Simulation summary

With DFT-r2SCAN, we obtain for the 10 O atoms (those within 4 Å of the defect) at an O vacancy (charge +2; the missing O was bonded to 1 In and 2 Ga; nearest metals Ga at 1.9 Å, Ga at 2.0 Å, In at 2.6 Å, In at 3.0 Å and Zn at 3.5 Å) in amorphous InGaZnO4 of low density (5.24 g/cm³) (remark: not checked against measurements; a learned potential made the glass; without the cell's charged background, about 0.2 eV higher per unit of positive charge) an initial-state contribution to the mean oxygen 1s binding-energy shift from the same atoms in the absence of the defect of 0.41 eV.